First-principles data

r2SCAN+rVV10 gives substitutional La on the W site in freestanding 2H-WS₂ monolayer (remark: such values missed their lab check) a (−1/−2) thermodynamic transition level above the valence band edge of 1.90 eV, a (−1/−2) thermodynamic transition level below the conduction band edge of 0.07 eV and a vacuum-referenced (-1/-2) charge transition level of -4.05 eV.

HSE06 predicts that iron on the gallium site (Fe_Ga) in monoclinic IGZO (InGaZnO₄) (space group P2/m) (ordered cation distribution, stable (not metastable) configuration for each charge state) (remark: not checked against measurements) has a (+1/0) thermodynamic transition level above the valence band edge of 0.64 eV, a pressure coefficient of ε(+1/0) − E_V of 6 meV/GPa and a ∂(E_CBM − ε(+1/0))/∂P of 17 meV/GPa.

DD-r2SCAN predicts that carbon on the oxygen site paired with silicon on the hafnium site (C_O–Si_Hf) in baddeleyite-type hafnia (lowest-energy structure taken separately for each charge) (remark: its two charges lie on unlike sites or axes; not checked against measurements) has a (+2/−2) thermodynamic transition level above the valence band edge of 3.86 eV, a pressure coefficient of ε(+2/-2) − E_V of 18 meV/GPa and a ∂(E_CBM − ε(+2/-2))/∂P of -10 meV/GPa.

DD-RSH-CAM predicts that vanadium on the aluminum site in monoclinic Al₇BN₈ (space group Cm) (chemically ordered alloy, 4b site, 4 N neighbors, mean bond length 1.90 Å) (remark: less sure for a partly filled d or f shell; a charge may not be stable; this method missed its lab check) has a (+2/+1) thermodynamic transition level above the valence band edge of 2.18 eV, a (+2/+1) thermodynamic transition level below the conduction band edge of 3.74 eV, a (+1/0) thermodynamic transition level above the valence band edge of 2.33 eV and a (+1/0) thermodynamic transition level below the conduction band edge of 3.59 eV.

G0W0 from r2SCAN + r2SCAN relaxation energies gives lanthanum on the silicon site (La_Si) in zinc-blende silicon carbide (remark: less sure for a partly filled d or f shell; not converged with the cell's size; not checked against measurements) a (0/−1) thermodynamic transition level above the valence band edge of 1.58 eV.

G0W0 from r2SCAN + r2SCAN relaxation energies predicts that tungsten on the zirconium site (W_Zr) in ferroelectric orthorhombic zirconium dioxide (remark: spin-orbit coupling matters here, and is left out; less sure for a partly filled d or f shell; the carriers may be the host's own; a charge may not be stable; the host's gap may be too narrow; not converged with the cell's size; not checked against measurements) has a (−3/−4) thermodynamic transition level above the valence band edge of 5.28 eV.

HSE06 gives indium on the yttrium site (In_Y) in YAG garnet (remark: the carriers may be the host's own; a charge may not be stable; the host's gap may be too narrow) a (+2/0) thermodynamic transition level above the valence band edge of 0.47 eV and a (+2/0) thermodynamic transition level below the conduction band edge of 5.82 eV.

G0W0 from r2SCAN + r2SCAN relaxation energies predicts that Ce on Si's site in α-quartz SiO2 (space group P3221) (remark: less sure for a partly filled d or f shell; the host's gap may be too narrow; not converged with the cell's size; not checked against measurements) has a (0/−1) thermodynamic transition level above the valence band edge of 5.39 eV.